DFT results

With r²SCAN+rVV10, we obtain for the reaction BCl3(g) + H* → BCl2* + HCl(g) (exchange with a surface group; the two bonds swap partners) at a surface Ge atom next to Si on Si(001)-(2×1):H (in-plane supercell area 2.36 nm²) (remark: not checked against measurements) an activation barrier relative to the adsorbed state of 1.37 eV, a saddle-point energy relative to the separated reactants of 1.11 eV, a reverse activation energy from the adsorbed products of 0.76 eV and an energetic span δE, max(E<sub>j</sub> − E<sub>i</sub>) with state j after state i, desorption included of 1.37 eV.
With RPBE on r²SCAN+rVV10 geometries, we obtain for a zero-bias junction of w-Al<sub>0.67</sub>Sc<sub>0.33</sub>N(0001) with Ti-terminated TiN(111) on both sides (8 cation planes thick, ordered alloy with zigzag chains of the rarer cation, rock-salt TiN strained to fit the film, single domain, with 1/3 N added for each outermost cation at its top interface, polarized toward the top interface) (remark: not checked against measurements; the electrode is strained by up to 5.6%) a change in conduction band offset at the top electrode relative to the stoichiometric interface of -0.16 eV.
Calculations on a B dopant on a P site in zinc-blende indium monophosphide with r²SCAN+rVV10 with HSE06 band edges (remark: may be too deep; only probably shallow) yield an acceptor ionization energy (0/-1) of 0.11 eV and a transition level ε(0/-1) measured down from the CBM of 1.31 eV.
With RPBE//rev-vdW-DF2, we obtain for the (211) facet of CuAl<sub>2</sub> (copper dialuminide) [I4/mcm] (outer planes as cut: Cu/Cu/Al/Al at depths of 0.0/1.2/1.4/1.7 Å, axes: 6.0 × 6.0 × 4.9 Å) (remark: not checked against measurements) a surface formation energy (at mid-range chemical potentials) of 1.34 J/m².
Calculations on the gas-phase DEA reaction C<sub>2</sub>F + e⁻ → C2 + F⁻ (parent molecule: fluoroethynyl radical) with B2GP-PLYP-D3(BJ)//ωB97X-D3(BJ) (remark: not checked against measurements) yield a thermochemical reaction threshold ΔE(0 K) of 1.37 eV.
With LAK on r²SCAN geometries, we obtain for an O atom (bonded to 3 Ga; 2.76 Å from the defect) at interstitial H (charge +1; as a hydroxyl; nearest metals Ga at 2.4 Å, Ga at 2.5 Å, Ga at 2.8 Å, Ga at 3.3 Å and Ga at 3.3 Å) in amorphous Ga2O3 (remark: such values missed their lab check; a learned potential made the glass; includes a lasting rearrangement of the glass) an electric quadrupole coupling constant C_Q of the O-17 nucleus of 4.68 MHz.
Calculations on Mo diffusion by exchange with a vacancy in Ti<sub>2</sub>AlC [P6<sub>3</sub>/mmc] (substituting for Al, as a complex with a vacant Al site) with RPBE on r²SCAN geometries (remark: not checked against measurements) yield a binding energy of the solute–vacancy pair (positive values mean binding) of 0.11 eV.
With hybrid DFT (HSE06), we obtain for a single oxygen vacancy with 2 extra H near the amorphous SiO<sub>2</sub>/amorphous InGaZnO<sub>4</sub> heterointerface (model 2) (z = 1.7 Å into amorphous SiO<sub>2</sub>, with z = 0 at interface 1) (remark: one site in one model; not checked against measurements) a binding energy against dissociation into 2 free H atoms (positive = bound), with charge 0 conserved of 6.24 eV and a −ΔE for the capture of 2 free H atoms, E<sub>F</sub> at the CBM of a-InGaZnO<sub>4</sub> of 6.24 eV.
Calculations on the reaction cyclo[C(CHCH)CHCHCHCH]* → cyclo[C(CCH)CHCHCHCH]* + H* on Al/Co-terminated CoAl(110) with optB88-vdW//rev-vdW-DF2 (remark: the same calculation in rev-vdW-DF2 missed its lab check) yield an E<sub>TS</sub> − E<sub>IS</sub>, with the adsorbed reactant as initial state of 0.78 eV.
Calculations on C2/m β-Ga<sub>2</sub>O<sub>3</sub> with 4.17% Nb-for-Ga substitution (1.6×10²¹ dopants per cm³) (ordered array of neutral impurities, 6 nearest-neighbor O, pure host's r2SCAN lattice, local symmetry C<sub>s</sub>, spin-orbit coupling neglected) with TASK on r²SCAN geometries (remark: the same calculation in HSE06 missed its lab check; dopant states pin the Fermi level, so the carrier count is an estimate) yield an a-axis optical mass m*<sub>opt</sub> (undoped host, rigid bands, same electron concentration) of 0.354 m_e, an electron optical effective mass along b from the rigid bands of the pristine host at equal carrier density of 0.344 m_e and a rigid-band optical effective mass of the undoped host along c* at the same electron density of 0.334 m_e.
With r²SCAN-D4//ωB97X-D3(BJ), we obtain for the gas-phase dissociative electron attachment e⁻ + TaCl4(OMe) → TaCl3(OMe)⁻ + Cl (remark: not checked against measurements) a thermochemical reaction threshold ΔE(0 K) of 2.61 eV.
Calculations on gaseous GaMe3(NHMe2) (name: (dimethylamine)trimethylgallium) with ωB97M-V//ωB97X-D3(BJ) yield a C 2p weight in the hole orbital created by vertical ionization of 75 %, a Ga 4p weight in the hole orbital created by vertical ionization of 11 %, a H 1s weight in the hole orbital created by vertical ionization of 7 %, a C 2s weight in the hole orbital created by vertical ionization of 5 % and an RMS radius of the vertically ionized orbital of 1.9 angstrom.